First-principles data

When the O(As)-Hᵢ complex in zinc-blende aluminum arsenide (charge 0) is calculated with r²SCAN (remark: such values missed their lab check; one k-point can split like atoms by about 0.3 eV), the initial-state E_B(defective) − E_B(pristine) for As 3d, averaged over 2 atoms 4.4 Å from the defect center is -0.06 eV.

We ran r²SCAN on Pt on Ga's site in CuAu-I ordered InGaAs2 in P-4m2 (In and Ga in alternate (001) planes (the real alloy is mostly random), charge -1) (remark: such values missed their lab check; one k-point can split like atoms by about 0.3 eV) and found that its initial-state ΔE_B(As 3d) w.r.t. perfect crystal (avg. of 3 atoms at r = 2.4 Å from defect center, lower-valued of 2 site types at this r) is -0.20 eV, its As 3d BE shift vs. defect-free bulk in the initial-state approximation (single atom 2.4 Å from the defect centre, higher-valued of 2 environments at this distance) is -0.11 eV and its As 3d E_B(defective) − E_B(pristine) in the initial-state picture for an atom 4.9 Å from the defect centre is -0.23 eV.

When the Mg(Ga)-Hᵢ complex in cubic gallium arsenide (charge 0) is calculated with r²SCAN (remark: such values missed their lab check; one k-point can split like atoms by about 0.3 eV), the As 3d E_B(defective) − E_B(pristine) in the initial-state picture for an atom 2.4 Å from the defect centre is 0.52 eV, the As 3d E_B(defective) − E_B(pristine) in the initial-state picture for an atom 2.6 Å from the defect centre is -0.45 eV, the initial-state E_B(defective) − E_B(pristine) for As 3d, averaged over 2 atoms 2.9 Å from the defect center is -0.49 eV, the initial-state E_B(defective) − E_B(pristine) for As 3d, averaged over 2 atoms 4.4 Å from the defect center is 0.05 eV and the As 3d E_B(defective) − E_B(pristine) in the initial-state picture for an atom 5.8 Å from the defect centre is 0.08 eV.